Task: estimate the PBE0-D3(BJ)/SMD//B3LYP-D4 with no outer waters result for the aqueous conversion of [Ce(C4H2O4)(H2O)8]⁺ (capped square antiprismatic, doublet, ligand bound by 1 carboxyl O) to [Ce(C4H2O4)(H2O)6]⁺ (square antiprismatic, doublet, ligand bound by 2 carboxyl O) (balanced by liquid water; ligand, in any protonation state: maleate) (remark: not checked against measurements).
Answer: standard Gibbs free energy change at 25 °C -17.1 kJ mol⁻¹

Task: estimate the ωB97M-V/SMD//B3LYP-D4 with no outer waters result for the aqueous conversion of [Zr(C6H5O7)(H2O)5]⁺ (square antiprismatic, singlet, ligand bound by 1 alcohol O and 2 carboxyl O, protonated at carboxyl O) to [Zr(C6H6O7)(OH)(H2O)4]⁺ (pentagonal bipyramidal, singlet, ligand bound by 1 alcohol O and 1 carboxyl O, protonated at carboxyl O ×2) (balanced by liquid water; ligand, in any protonation state: citrate) (remark: not checked against measurements).
Answer: standard Gibbs free energy change at 25 °C 16.9 kJ mol⁻¹

Q: What does PBE0-D3(BJ)/SMD//B3LYP-D4 with no outer waters give for the aqueous conversion of [In(C4H4O6)(OH)(H2O)4] (octahedral, singlet, ligand bound by 1 carboxyl O, protonated at alcohol O ×2) to [In(C4H4O6)(OH)(H2O)3] (octahedral, singlet, ligand bound by 1 alcohol OH and 1 carboxyl O, protonated at alcohol O and coordinated alcohol O) (balanced by liquid water; ligand, in any protonation state: L-tartrate) (remark: not checked against measurements)?
A: The standard Gibbs free energy change at 25 °C is 5.5 kJ mol⁻¹.

Q: What does ωB97M-V/SMD//B3LYP-D4 with no outer waters give for the aqueous conversion of [Y(C3H3O4)(H2O)7]²⁺ (square antiprismatic, singlet, ligand bound by 1 carboxyl O, protonated at carboxyl O) to [Y(C3H3O4)(H2O)6]²⁺ (capped octahedral, singlet, ligand bound by 1 carboxyl O, protonated at carboxyl O) (balanced by liquid water; ligand, in any protonation state: malonate) (remark: not checked against measurements)?
A: The standard Gibbs free energy change at 25 °C is 12.1 kJ mol⁻¹.

Q: What does PBE0-D3(BJ)/SMD//B3LYP-D4 with no outer waters give for the aqueous conversion of [Fe(C2H5O7P2)(H2O)4]⁻ (octahedral, quintet, ligand bound by 2 phosphoryl O, protonated at alcohol O and phosphoryl O) to [Fe(C2H5O7P2)(H2O)3]⁻ (trigonal bipyramidal, quintet, ligand bound by 2 phosphoryl O, protonated at alcohol O and phosphoryl O) (balanced by liquid water; ligand, in any protonation state: 1-hydroxyethane-1,1-diphosphonate) (remark: not checked against measurements)?
A: The standard Gibbs free energy change at 25 °C is 14.5 kJ mol⁻¹.

Task: estimate the ωB97M-V/SMD//B3LYP-D4 with 12 explicit outer waters and a learned potential's vibrations result for the aqueous conversion of [La(C10H12N2O8)(H2O)3]⁻ (capped square antiprismatic, singlet, ligand bound by 2 amine N and 4 carboxyl O) to [La(C10H12N2O8)(H2O)]⁻ (capped trigonal prismatic, singlet, ligand bound by 2 amine N and 4 carboxyl O) (balanced by liquid water; ligand, in any protonation state: ethylenediaminetetraacetate) (remark: not checked against measurements; unsure by about 10 kJ/mol).
Answer: standard Gibbs free energy change at 25 °C 19.0 kJ mol⁻¹

Task: estimate the LC-ωPBE-D3(BJ)/SMD//B3LYP-D4 with no outer waters result for the aqueous conversion of [Mo(H3SiO4)(OH)3(H2O)] (trigonal bipyramidal, triplet, ligand bound by 1 O, protonated at O ×3) to [Mo(H3SiO4)(OH)3(H2O)2] (octahedral, triplet, ligand bound by 1 O, protonated at O ×3) (balanced by liquid water; ligand, in any protonation state: silicate) (remark: not checked against measurements).
Answer: standard Gibbs free energy change at 25 °C 5.7 kJ mol⁻¹

Task: estimate the ωB97M-V/SMD//B3LYP-D4 with no outer waters result for the aqueous conversion of [Sc(C6H4O2)(H2O)4]⁺ (octahedral, singlet, ligand bound by 2 phenolic O) to [Sc(C6H5O2)(OH)(H2O)3]⁺ (octahedral, singlet, ligand bound by 1 phenolic O and 1 phenolic OH, protonated at coordinated phenolic O) (balanced by liquid water; ligand, in any protonation state: catecholate) (remark: not checked against measurements).
Answer: standard Gibbs free energy change at 25 °C 15.5 kJ mol⁻¹

Q: What does r2SCAN-D4/SMD//B3LYP-D4 with no outer waters give for the aqueous conversion of [ReO3(C2HO4)(H2O)2] (distorted octahedral, singlet, ligand bound by 1 carboxyl O, protonated at carboxyl O) to [ReO3(C2HO4)(H2O)] (octahedral, singlet, ligand bound by 2 carboxyl O, protonated at carboxyl O) (balanced by liquid water; ligand, in any protonation state: oxalate) (remark: not checked against measurements)?
A: The standard Gibbs free energy change at 25 °C is -11.9 kJ mol⁻¹.

Task: estimate the ωB97M-V/SMD//B3LYP-D4 with no outer waters result for the aqueous conversion of [Y(C2H3O2)(OH)(H2O)5]⁺ (distorted dodecahedral, singlet, ligand bound by 2 carboxyl O) to [Y(C2H3O2)(OH)(H2O)4]⁺ (pentagonal bipyramidal, singlet, ligand bound by 2 carboxyl O) (balanced by liquid water; ligand, in any protonation state: acetate) (remark: not checked against measurements).
Answer: standard Gibbs free energy change at 25 °C -4.7 kJ mol⁻¹

Q: What does r2SCAN-D4/SMD//B3LYP-D4 with no outer waters give for the aqueous conversion of [Y(C2O4)(OH)(H2O)5] (dodecahedral, singlet, ligand bound by 2 carboxyl O) to [Y(C2O4)(OH)(H2O)4] (pentagonal bipyramidal, singlet, ligand bound by 2 carboxyl O) (balanced by liquid water; ligand, in any protonation state: oxalate) (remark: not checked against measurements)?
A: The standard Gibbs free energy change at 25 °C is -4.8 kJ mol⁻¹.

Q: What does ωB97M-V/SMD//B3LYP-D4 with no outer waters give for the aqueous conversion of [Ba(C2H7O7P2)(H2O)6]⁺ (dodecahedral, singlet, ligand bound by 2 phosphoryl O, protonated at alcohol O and phosphoryl O ×3) to [Ba(C2H7O7P2)(H2O)5]⁺ (dodecahedral, singlet, ligand bound by 1 alcohol OH and 2 phosphoryl O, protonated at coordinated alcohol O and phosphoryl O ×3) (balanced by liquid water; ligand, in any protonation state: 1-hydroxyethane-1,1-diphosphonate) (remark: not checked against measurements)?
A: The standard Gibbs free energy change at 25 °C is 2.2 kJ mol⁻¹.

Task: estimate the LC-ωPBE-D3(BJ)/SMD//B3LYP-D4 with no outer waters result for the aqueous conversion of [Ce(SO3)(H2O)7]⁺ (capped square antiprismatic, doublet, ligand bound by 2 O) to [Ce(SO3)(H2O)8]⁺ (tricapped trigonal prismatic, doublet, ligand bound by 1 O) (balanced by liquid water; ligand, in any protonation state: sulfite) (remark: not checked against measurements).
Answer: standard Gibbs free energy change at 25 °C 18.1 kJ mol⁻¹

Task: estimate the r2SCAN-D4/SMD//B3LYP-D4 with no outer waters result for the aqueous conversion of [Zn(C4H13N3)(H2O)3]²⁺ (octahedral, singlet, ligand bound by 3 amine N) to [Zn(C4H13N3)(H2O)]²⁺ (tetrahedral, singlet, ligand bound by 3 amine N) (balanced by liquid water; ligand, in any protonation state: diethylenetriamine) (remark: not checked against measurements).
Answer: standard Gibbs free energy change at 25 °C 8.4 kJ mol⁻¹

Q: What does LC-ωPBE-D3(BJ)/SMD//B3LYP-D4 with no outer waters give for the aqueous conversion of [VO(SO4)(H2O)4] (distorted octahedral, doublet, ligand bound by 1 sulfuryl O) to [VO(SO4)(H2O)3] (octahedral, doublet, ligand bound by 2 sulfuryl O) (balanced by liquid water; ligand, in any protonation state: sulfate) (remark: not checked against measurements)?
A: The standard Gibbs free energy change at 25 °C is -1.2 kJ mol⁻¹.

Q: What does r2SCAN-D4/SMD//B3LYP-D4 with no outer waters give for the aqueous conversion of [Zr(C2H4NO2)(C2H5NO2)(OH)(H2O)3]²⁺ (pentagonal bipyramidal, singlet, ligand bound by 1 amine N and 2 carboxyl O, protonated at amine N) to [Zr(C2H5NO2)2(OH)2(H2O)3]²⁺ (pentagonal bipyramidal, singlet, ligand bound by 2 carboxyl O, protonated at amine N ×2) (balanced by liquid water; ligand, in any protonation state: glycinate) (remark: not checked against measurements)?
A: The standard Gibbs free energy change at 25 °C is 21.0 kJ mol⁻¹.

Q: What does ωB97M-V/SMD//B3LYP-D4 with no outer waters give for the aqueous conversion of [Sr(HSO4)(H2O)7]⁺ (square antiprismatic, singlet, ligand bound by 1 sulfuryl O, protonated at sulfuryl O) to [Sr(HSO4)(H2O)6]⁺ (dodecahedral, singlet, ligand bound by 2 sulfuryl O, protonated at sulfuryl O) (balanced by liquid water; ligand, in any protonation state: sulfate) (remark: not checked against measurements)?
A: The standard Gibbs free energy change at 25 °C is 1.9 kJ mol⁻¹.

Q: What does ωB97M-V/SMD//B3LYP-D4 with no outer waters give for the aqueous conversion of [Sn(C3H2O4)2(H2O)2] (octahedral, singlet, ligand bound by 4 carboxyl O) to [Sn(C3H2O4)(C3H3O4)(OH)(H2O)] (octahedral, singlet, ligand bound by 4 carboxyl O, protonated at carboxyl O) (balanced by liquid water; ligand, in any protonation state: malonate) (remark: not checked against measurements)?
A: The standard Gibbs free energy change at 25 °C is 4.1 kJ mol⁻¹.

Task: estimate the PBE0-D3(BJ)/SMD//B3LYP-D4 with no outer waters result for the aqueous conversion of [Fe(CN)2(H2O)4]⁺ (octahedral, doublet, ligand bound by 2 C) to [Fe(CN)2(H2O)4]⁺ (octahedral, sextet, ligand bound by 2 C) (ligand, in any protonation state: cyanide) (remark: not checked against measurements).
Answer: standard Gibbs free energy change at 25 °C -32.0 kJ mol⁻¹

Task: estimate the ωB97M-V/SMD//B3LYP-D4 with no outer waters result for the aqueous conversion of [La(H3SiO4)2(H2O)6]⁺ (square antiprismatic, singlet, ligand bound by 2 O, protonated at O ×6) to [La(H3SiO4)2(H2O)4]⁺ (octahedral, singlet, ligand bound by 2 O, protonated at O ×6) (balanced by liquid water; ligand, in any protonation state: silicate) (remark: not checked against measurements).
Answer: standard Gibbs free energy change at 25 °C 18.6 kJ mol⁻¹

Task: estimate the PBE0-D3(BJ)/SMD//B3LYP-D4 with no outer waters result for the aqueous conversion of [Zn(NO3)3(H2O)3]⁻ (octahedral, singlet, ligand bound by 3 O) to [Zn(NO3)3(H2O)2]⁻ (octahedral, singlet, ligand bound by 4 O) (balanced by liquid water; ligand, in any protonation state: nitrate) (remark: not checked against measurements).
Answer: standard Gibbs free energy change at 25 °C -2.0 kJ mol⁻¹

Task: estimate the PBE0-D3(BJ)/SMD//B3LYP-D4 with no outer waters result for the aqueous conversion of [Mn(C2H3O2)2(H2O)3] (distorted octahedral, sextet, ligand bound by 3 carboxyl O) to [Mn(C2H3O2)2(H2O)4] (octahedral, sextet, ligand bound by 2 carboxyl O) (balanced by liquid water; ligand, in any protonation state: acetate) (remark: not checked against measurements).
Answer: standard Gibbs free energy change at 25 °C 4.8 kJ mol⁻¹

Q: What does LC-ωPBE-D3(BJ)/SMD//B3LYP-D4 with no outer waters give for the aqueous conversion of [NiCl4(H2O)2]⁻ (octahedral, doublet) to [NiCl4(H2O)]⁻ (square pyramidal, doublet) (balanced by liquid water) (remark: not checked against measurements)?
A: The standard Gibbs free energy change at 25 °C is -7.9 kJ mol⁻¹.

Q: What does PBE0-D3(BJ)/SMD//B3LYP-D4 with no outer waters give for the aqueous conversion of [Bi(C2H7NO)(OH)(H2O)3]²⁺ (pentagonal pyramidal, singlet, ligand bound by 1 alcohol OH and 1 amine N, protonated at coordinated alcohol O) to [Bi(C2H6NO)(H2O)4]²⁺ (pentagonal pyramidal, singlet, ligand bound by 1 alcohol O and 1 amine N) (balanced by liquid water; ligand, in any protonation state: ethanolamine) (remark: not checked against measurements)?
A: The standard Gibbs free energy change at 25 °C is 0.7 kJ mol⁻¹.